Calculated properties

LaNd2SnO (space group P4/mmm), +1% biaxial strain in the (001) plane; DFT-PBEsol (remark: doubtful: the cells may be in different spin or electronic states, so their differences needn't come from the stated change); magnetic moment 1.6 μB per atom
NpSi$_{2}$ (space group C2/c), +4.5% (001) biaxial strain; DFT-HSE06; density of states within about 0.4 eV of the Fermi level 0.479 states/eV per atom
NaLiRaSnSe$_{4}$ (space group I-4), -2.4% (001) biaxial strain; PET-MAD-S 1.6 (machine-learned potential); energy relative to the unstrained cell 6.181 meV/atom; mean in-plane stress, positive in tension -1.346 GPa
SrIn$_{6}$Zn$_{4}$ (space group P-6m2); DFT-PBEsol (remark: without LO-TO splitting); highest zone-center phonon 159 cm⁻¹
Zr$_{2}$NiSi$_{3}$ (space group Fmmm); DFT (LDA); density of states within about 0.4 eV of the Fermi level 0.285 states/eV per atom
YTaN2O (space group P4mm), at 10 GPa; HSE12s+SOC; volume 12 Å³ per atom
Au$_{4}$AgGa (space group Cmmm), cell parameters taken from Au$_{4}$CuGa; DFT-PBEsol; bulk modulus 206 GPa
YRu$_{4}$Si$_{6}$ (space group I-42m); DFT-r2SCAN; lattice constant a 6.325 Å; lattice constant c 8.839 Å; density 6.215 g/cm³; mean distance to the nearest neighbour 2.395 Å; shortest distance from Y to its first shell of neighbours 3.031 Å; longest distance from Y to its first shell of neighbours 3.324 Å
TaCo (space group Pm-3m), -3% (001) biaxial strain; SOGGA (remark: not the ground state); calculated band gap 0.0 eV
K$_{2}$LiAg$_{3}$V$_{2}$O$_{8}$ (space group P-4), -2% (001) biaxial strain; DFT-PBEsol; calculated band gap 1.7 eV
Mn2B (space group I4/mcm); DFT-r2SCAN; formation energy -0.1 eV per atom; vs experiment: formation enthalpy -91.6 kJ/mol (tetragonal, 298 K)
Ca$_{4}$Zr$_{3}$O$_{10}$ (space group I4/mmm), at 2 GPa; r2SCAN+rVV10; electron effective mass 0.54 electron masses